First-principles data

Calculations on an excess fluorine atom in a-Ti₄₂C₁₇N₄₁ (one model cell, bottleneck saddle of the easiest infinite path, saddle neighbours Ti 2.05/2.13/2.28/2.36 Å, ZPE not included) with PBEsol on rescaled r2SCAN geometries (remark: not checked against measurements; the glass itself settled at a site, which makes this unsure; a most stable site has a host atom moved to another place, and a lower one may have been missed; for H in metallic glasses such barriers are mostly above the measured ones; a learned potential made the glass) yield an Ea,diff of 2.21 eV.
Calculations on an isolated [110] wire in vacuum, 0.48 nm in diameter, of Mo₂N [I4₁/amd, No. 141] (modeled as a periodic Mo₆N₃ cell of 9 atoms) with RPBE on rescaled r2SCAN geometries (remark: this method missed its lab check on elements' work functions; partly reconstructed from the ideal cut) yield a work function Φ of 3.69 eV.
Calculations on the intermediate in the aqueous cleavage of the Si-O bond of Si(OH)2-O in the ring Si(OH)2O(SiH2O) (a cluster model of strained SiO2) by two HF (3 further explicit waters, etchant at 1 mol/L, its parts already together, associative path; at this point: adduct) with ωB97M-V/SMD//B3LYP-D4 yield a WBI of the Si–O bond to the leaving group of 0.43, an IAO-derived charge of the silicon center of 1.94 e, an IAO partial charge of the leaving oxygen atom of -0.99 e and a WBI of the newly formed Si–F bond of 0.54.
With HSE06-D3(BJ)//r2SCAN+rVV10 with a ωB97M-V cluster correction, we obtain for the etch step (*N)2SiF2 + H2O(g) → (*N)SiF2(OH) + *NH (H2O breaking the Si-N back bond; once the site has reacted with 1 HF; the site also has a dative bond to *NH2) on (0001) surface of β-Si₃N₄ terminated by F (6.0 nm⁻²) and NH (6.0 nm⁻²) (A_cell = 1.50 nm²) (remark: r2SCAN+rVV10 missed its lab check on barriers; a higher saddle may lie on the way; a lower path may exist) an Ea (from the adsorbed state) of 1.23 eV and an ETS (relative to separated reactants) of 0.85 eV.
Calculations on interstitial O near the interface of amorphous HfO2 on amorphous InGaZn4O7 (2.4 Å into the amorphous HfO2 from interface 1, bonded to 3 Hf + 1 O at charge +2, bonded to 4 Hf at charge -2) with DFT-HSE06 (remark: one site in one model; the defect moves or rebonds away from this site; this method missed its lab check) yield a one third of the trace of the 17O hyperfine tensor A, atom with the most spin, charge state -1 of -50.7 MHz.
With DD-RSH-CAM, we obtain for an antimony-for-aluminum substitution in luzonite Ga₃AlAs₄ [P4̄3m, No. 215] (alloy with ordered site occupancies) a photoluminescence linewidth at 300 K for recombination of a valence-band hole with the defect in charge state +1 of 0.25 eV.
Calculations on interfacial Cr in the Mo(110)/Si₃N₄(0001) coincidence interface (beta polymorph of Si₃N₄) (A = 1.05 nm² per solute, coincidence lattice of 15:2 surface meshes, azimuthal rotation 19.5°, Si₃N₄ strained by 3.6% and 1.5%) with DFT-r2SCAN (remark: this method missed its lab check; an idealized interface, with no sites tried inside the Si3N4; the fracture surfaces are metastable) yield a Rice-Wang ΔW_sep per solute, solute retained on the cleaved Mo surface (< 0 embrittling) of 0.35 eV and a change in ideal work of separation per area, solute remaining on the Mo surface of 0.05 J/m2.
With RPBE//r2SCAN+rVV10, we obtain for the reaction H(g) + F* → HF(g) (abstraction by a radical) at a surface C atom on otherwise H-saturated diamond(001)-2×1 slab (H on an adjacent C, 1.01 nm² surface cell) (remark: not checked against measurements) a reactant adsorption energy (negative if bound) of 0.07 eV, a reaction energy after desorption of the gaseous product, relative to the separated reactants of -0.97 eV, a reaction energy from separated reactants to adsorbed products, before desorption of -1.25 eV and a product desorption energy of 0.28 eV.
Calculations on a single Pd adatom at an A step (with a square microfacet) of Rh(111) with transition-state theory on RPBE with PBEsol's prefactor (remark: the same calculation in r2SCAN+rVV10 missed its lab check on barriers) yield a single-path rate of adatom descent at the step via the hopping mechanism at 25 °C of 29000 s⁻¹, a single-path rate of adatom descent at the step via the hopping mechanism at 100 °C of 1e+06 s⁻¹, a single-path rate of adatom descent at the step via the hopping mechanism at 250 °C of 6.3e+07 s⁻¹ and a single-path rate of adatom descent at the step via the hopping mechanism at 400 °C of 6.1e+08 s⁻¹.
Calculations on diffusion of interstitial iodine in RuSi [Pm3̄m, No. 221] (resting state: I_Si + kicked-out Si) with PBEsol + harmonic transition-state theory on rescaled r2SCAN geometries and vibrations (remark: not checked against measurements; the small cell strains the interstitial, raising its energy; the small cell strains the saddle, raising its energy; one saddle of the network is mostly a move of host atoms, with an assumed prefactor; most of the impurity would be trapped at vacancies, so a measured diffusivity would be lower) yield a base-10 logarithm of the diffusivity D (m²/s) at 100 °C of -33.1, a base-10 logarithm of the diffusivity D (m²/s) at 400 °C of -21.8, a base-10 logarithm of the diffusivity D (m²/s) at 800 °C of -16.5, an effective activation energy of diffusivity, −kB d(ln D)/d(1/T), at 400 °C of 1.88 eV and a base-10 logarithm of the Arrhenius prefactor for diffusion in m²/s at 400 °C of -7.7.
Calculations on anatase TiO₂ (I41/amd) containing 4.6×10²⁰ cm⁻³ substitutional Cl on O sites (0.781% site fraction) (dopants neutral and periodically arranged, cell fixed at undoped r2SCAN, Wyckoff site symmetry m, no SOC) with DFT-r2SCAN (remark: not checked against measurements; another form is close in energy, and other methods may prefer it) yield a ΔE_VBM (doped minus undoped, host cores aligned) of -0.025 eV, a Bloch spectral weight of the VB edge of 96 %, an atom-projected weight of Cl at the valence band edge EV of 0.4 %, a ΔEC on doping (host-core aligned) of 0.027 eV, a CBM spectral weight of 97 % and a percentage contribution of chlorine to the conduction band minimum (CBM) of 0.1 %.
With HSE06 (relaxed in HSE06), we obtain for a-SnO₂ with interstitial H (EF at CBM, ½H₂ as reference state, 156-atom structure no. 4) (remark: a learned potential made the glass; not checked against measurements; includes a lasting rearrangement of the glass) a formation energy at the energetically preferred site for a hydroxyl beside a pair of trapped electrons, net charge -1 of -0.88 eV.
With HSE06//r2SCAN+rVV10, we obtain for the removal of one surface atom as SiH2(g) on pristine p(2×2)-reconstructed Si₀.₅Ge₀.₅(100) slab with tilted dimers after H adsorption at 9.8 per nm² (1.23 nm² slab cell) (remark: not checked against measurements; a rebuilt layer, which a real surface needn't reach; an upper bound; one random arrangement of the alloy) a minimum removal energy over the sites sampled, any ligands coming from the surface of 4.16 eV.
With binary-encounter-Bethe (BEB) theory on G0W0 levels//ωB97X-D3(BJ), we obtain for gaseous MoH2Cl4 (name: tetrachlorodihydridomolybdenum) (remark: not checked against measurements) a maximum total electron-impact ionization cross section of 19.7 Å² and an electron ionization (EI) cross-section peak energy of 68 eV.
Calculations on Si on La's site next to interstitial H in hexagonal La2O3 [P-3m1] (charge +1, spin 1/2, about C1 symmetry, nucleus: La with 7 O at 2.34 to 2.80 Å, 3.85 Å from the atom with the most spin) with DD-PBE0 on HSE06 geometries (remark: hardly checked against measurements for such a metal; this charge is never the stable one; probably depends on the cell's size; the orbital term is left out, and may be large; the isotropic part lacks core polarization) yield a ¹³⁹La isotropic hyperfine coupling constant of 24.2 MHz and a b(¹³⁹La) (A∥ = a_iso + 2b) of -0.37 MHz.
Calculations on one Ne atom in Al₃O₃N (amorphous) with r2SCAN+rVV10 (remark: not checked against measurements; a learned potential made the glass) yield an E_sol (most stable site, vs. free gas, < 0 if bound, median of 5 cells) of 0.60 eV and a median solution energy over 5 cells with zero-point correction (most favourable site in each, relative to the free gas, negative if bound) of 0.64 eV.
Calculations on an O atom (neighbours Ga at 1.84 Å (which has 4 O), In at 2.09 Å (4 O), In at 2.14 Å (5 O); 2.75 Å from the defect) at an O vacancy (charge +2; the missing O was bonded to 2 In and 1 Ga; nearest metals In at 2.1 Å, In at 2.3 Å, Ga at 2.7 Å, Ga at 3.3 Å and Ga at 3.9 Å) in low-density a-InGaZnO₄ model with ρ = 4.75 g·cm⁻³ with LAK with a full core hole on r2SCAN geometries (remark: such values missed their lab check; a learned potential made the glass) yield an O K-edge absorption onset shift relative to the same atom without the defect of -0.47 eV and an O K-edge NEXAFS centroid shift referenced to the same atom without the defect of -0.17 eV.
With DFT-r2SCAN, we obtain for an O atom (bonded to 2 In and 2 Zn; 2.84 Å from the defect) at an O vacancy holding one H (charge -1; as H on metal; the missing O was bonded to 1 In and 2 Zn; nearest metals Zn at 1.7 Å, Zn at 1.9 Å, In at 2.1 Å, Zn at 3.3 Å and Zn at 3.5 Å) in amorphous In-Zn oxide (In:Zn = 1:1) (remark: such values missed their lab check; a learned potential made the glass; it may ionize in a larger cell; metals trap two of the electrons, and in HSE06 such forms are almost never as stable as charge +1) a C_Q(¹⁷O) of -1.23 MHz and a ηQ of 0.38.
With r2SCAN+rVV10, we obtain for an isolated slab with 6 metal-atom layers built from bulk ferroelectric Pca21 HfO₂ in the (100) orientation (polar axis c, 1×2 cell, bare, doped with 1 N for O and 1 F for O per 51 Å² cell, dopants in the second cation layer) (remark: not checked against measurements; the doped film is only metastable) an average number of cations bonded to F of 2, a mean F bond distance of 2.160 Å, a ⟨q_Bader⟩ of F of -0.81 e, an average number of cations bonded to N of 4, a mean N bond distance of 2.130 Å and a ⟨q_Bader⟩ of N of -1.67 e.
Calculations on the step in which adsorbed CH₃CH₂C(O)CHCCCH and adsorbed O react to give adsorbed CH₂CH₂C(O)CHCCCH and adsorbed OH on Ir(100) with optB88-vdW//rev-vdW-DF2 (remark: not checked against measurements) yield a reaction energy relative to isolated adsorbed species, without coadsorbate interactions of -0.35 eV.
With DD-PBE0 on HSE06 geometries, we obtain for interstitial Ir in wurtzite GaN [P63mc] (charge +2, spin 1/2, about Cs symmetry, nucleus: Ga with 4 N at 1.95 to 1.97 Å, 3.64 Å from the atom with the most spin) (remark: this charge is never the stable one) a ⁶⁹Ga quadrupolar coupling constant CQ of -6.93 MHz and a spin density integrated over the atom's Voronoi cell of 0.000 electrons.
With r2SCAN+rVV10, we obtain for the Ir(111)/w-Al₀.₆₇Sc₀.₃₃N(0001)/Ir(111) capacitor in short circuit (8 cation planes thick, ordered alloy with zigzag chains of the rarer cation, fcc Ir strained to fit the film, abrupt single-domain model, polarized from bottom to top, with one N vacancy in the outermost layer at the top interface, one per 55 Å², neutral cell) (remark: not checked against measurements) a distance from the removed atom's site to the nearest scandium after ionic relaxation of 2.29 Å and a distance from the removed atom's site to the nearest aluminum after ionic relaxation of 2.59 Å.
With DFT-r2SCAN, we obtain for Na on Zr's site in amorphous Zr41Si11N48 (mean over sites) (remark: not checked against measurements; a learned potential made the glass; some hops don't start from their lowest state; some hops differ from the host atom's; sites were chosen for an easy hop of the host's atom) an attractive interaction energy with a neighbouring Zr vacancy (negative if repulsive) of -0.95 eV.
With DD-PBE0 on HSE06 geometries, we obtain for Al on Si's site next to Si on C's site in 4H-SiC [P63mc] (4H polytype, charge 0, spin 1/2, on the quasi-cubic site of C and the quasi-cubic site of Si, about C3v symmetry, nucleus: Al with 3 C at 1.93 Å and 1 Si at 2.36 Å, part of the defect, 2.36 Å from the atom with the most spin) a ²⁷Al nuclear quadrupole coupling constant (NQCC) of 18.9 MHz and a spin density integrated over the atom's Voronoi cell of 0.118 electrons.